Computed values

DFT (r2SCAN) gives tetragonal LaCu$_{4}$P$_{3}$ in P4/mmm a DOS near E$_{F}$ (about ±0.4 eV) of 0.345 states/eV per atom.

hybrid DFT (HSE06) gives hexagonal LuIrSn in P$\bar{6}$2m a DOS near E$_{F}$ (about ±0.2 eV) of 0.454 states/eV per atom.

HSEsol predicts that a (100)-oriented monoclinic MgZrTiO$_{5}$ surface in C2/m (10.0 Å thick film) has a computed minimum direct energy gap of 4.381 eV.

r2SCAN+SOC predicts that a neutral phosphorus vacancy defect in monoclinic In$_{2}$Al$_{2}$N$_{3}$P in Pm (32 atoms/cell) has a DOS near E$_{F}$ (about ±0.4 eV) of 0.095 states/eV per atom.

DD-PBE0 predicts that MgSiO3 in Imm2 has a computed maximum gap around the Fermi energy of 7.888 eV and a computed electronic gap between occupied and empty levels of 7.888 eV. Experiment gives MgSiO3 (enstatite, Pbca) a band gap of 8.8 eV (300 K, normal-incidence specular reflectance).

r2SCAN+D3(BJ) gives a neutral selenium vacancy defect (next to 1 Al, 1 In and 1 Zn) in rhombohedral Zn$_{3}$InAlSe$_{6}$ in R3 (33 atoms per supercell, pure elements as reference) an E$_{f}$ of 2.7 eV.

hybrid DFT (HSE06) predicts that a neutral germanium vacancy defect (next to 5 Ge, 3 Mo and 2 Ti) in monoclinic TiMoGe$_{4}$ in C2/m (36 atoms/cell) has a DOS near E$_{F}$ (about ±0.4 eV) of 0.352 states/eV per atom.

r2SCAN-L gives rhombohedral B$_{2}$NP in R3m a computed minimum direct energy gap of 1.433 eV.

DFT (r2SCAN) gives Hg substituting for Al in WAl12 in Im-3 (1 in 24) a substitution energy E$_{sub}$ of 0.9 eV.

DFT (PBEsol) gives orthorhombic TiMn$_{2}$Pt$_{3}$ in Cmmm (remark: not the ground state) an aggregate compressional wave velocity V$_{P}$ of 4.575 km s⁻¹, a v$_{t}$ (polycrystal) of 2.455 km s⁻¹ and a Θ$_{D}$ (elastic) of 336.1 K.

B3LYP predicts that trigonal Mg$_{3}$Zn$_{5}$S$_{7}$Se in P3m1 has a computed maximum gap around the Fermi energy of 3.279 eV and a computed electronic gap between occupied and empty levels of 3.279 eV.

DFT (r2SCAN) gives a zinc-for-aluminum substitution (next to 2 Co and 6 Ru) in orthorhombic Ru$_{2}$CoAl$_{3}$ in Fmmm (site fraction 1/12) a cell length a of 5.858 Å, a b-axis length of 5.859 Å, a c of 17.72 Å, a mean distance between the dopant and its 8 nearest neighbours of 2.558 Å and a relative change in mean atomic volume of 0.096 %.

vdW-DF-cx gives a neutral Se vacancy (site 2 of 3) in TeSe5 in C2 (36-atom cell, Te-rich) (remark: doubtful: it includes the strain energy of another functional's geometry) an E$_{f}$ of 1.0 eV.

SCAN0 predicts that a bismuth-for-sulfur substitution in tetragonal Rb$_{3}$KS$_{2}$ in P$\bar{4}$m2 (site fraction 1/8) has a computed electronic gap between occupied and empty levels of 1.752 eV and a net spin magnetization integrated over the cell of 1 μ_B.

hybrid DFT (HSE06) gives IrF3 in R-3c a cell length a of 5.016 Å, a c of 13.70 Å, a crystal density of 8.316 g/cm^3, an average nearest-neighbor distance ⟨d$_{NN}$⟩ of 2.004 Å and a closest atom–atom distance of 2.004 Å. In the lab, it shows a = 4.93, c = 13.83 Å (VF3 type).

LAK gives M-fergusonite lutetium orthoniobate (remark: doubtful: it includes the strain energy of another functional's geometry) a formation energy of -3.4 eV/atom.

PET-MAD-S 1.6 (machine-learned potential) gives a tin-for-phosphorus substitution (site 4 of 4) in triclinic RuSi$_{4}$P$_{4}$ in P1 (site fraction 1/24) a substitution energy E$_{sub}$ of 2.6 eV.

PET-OMat-S (machine-learned potential) predicts that a (100)-oriented tetragonal Ba$_{2}$HfS$_{2}$Se$_{2}$ surface in I4/mmm (7.4 Å thick film) has a specific surface energy of 0.5 J m-2.

optB88-vdW gives a neutral aluminum antisite on the antimony site (site 2 of 2) in rhombohedral Al$_{5}$As$_{3}$Sb$_{2}$ in R3m (40 atoms per supercell, pure elements as reference) (remark: doubtful: it includes the strain energy of another functional's geometry) an E$_{f}$ of 1.7 eV.

DFT (LDA) gives a neutral silicon vacancy defect (site 2 of 5) in monoclinic Si$_{4}$C in C2 (40-atom host supercell, Si-rich regime) (remark: doubtful: it includes the strain energy of another functional's geometry) an E$_{f}$ of 3.2 eV.

HSE06+D3(BJ) predicts that a selenium-for-tellurium substitution (site 2 of 5) in trigonal Pt$_{4}$S$_{3}$Te$_{5}$ in P3m1 (site fraction 1/20) has a DOS near E$_{F}$ (about ±0.4 eV) of 0.242 states/eV per atom.

vdW-DF3-opt2 predicts that the (100) surface of YPdBi2 in P4/nmm (6.9 Å film) (remark: doubtful: it includes the strain energy of another functional's geometry) has a specific surface energy of 0.9 J m-2.

DFT (r2SCAN) predicts that S substituting for O in Na2TlPO4 in I-42m (1 in 16) has a cell length a of 5.683 Å, a c of 7.477 Å, an average distance from the dopant site to its nearest neighbor of 2.070 Å and a relative change in mean atomic volume of 4.166 %.

DFT (r2SCAN) predicts that a (101)-oriented tetragonal TiRu$_{5}$Si$_{4}$ surface in P4/mmm (5.8 Å thick film) has a DOS near E$_{F}$ (about ±0.2 eV) of 0.595 states/eV per atom.